First-principles data

orthorhombic Mo2C(010)/monoclinic La2Si2O7(001) / r2SCAN+rVV10 with HSE06 band edges (remark: this method failed a lab check: a barrier's change between two metals on one substrate) / electron barrier height: 2.74 eV / hole barrier height: 4.21 eV
Mg2PN3 (Cmc21), V on Mg's site / r2SCAN with HSE06 band edges / ZPL energy for hole capture by the 0 charge state: 2.57 eV / structural relaxation energy after a defect of charge 0 captures a hole: 0.88 eV / mean phonon energy of the q → q + 1 hole-capture transition with q = 0: 75 meV / Huang–Rhys factor (lower bound) for hole capture in the 0 charge state: 11.7 / classical NMP hole-capture barrier (initial charge state 0): 0.81 eV / photoluminescence peak energy for radiative recombination of a valence-band hole with the defect in charge state 0: 1.69 eV
Ba3IrO7 (P4/mbm) / r2SCAN / Curie temperature (Tc): 22 K / magnetic transition temperature (MFA): 27 K / Curie–Weiss temperature: 27 K / bandwidth of the spin-wave dispersion: 28 meV
GeHg2O4 (No. 70), Ge-on-Hg antisite (Ge_Hg), in equilibrium with the phases into which the crystal would decompose / r2SCAN+rVV10 with HSE06 band edges (remark: further charges may be stable) / formation energy in the +2 charge state with the Fermi level at the valence band maximum: -1.29 eV / formation energy in the +1 charge state with the Fermi level at the valence band maximum: 0.81 eV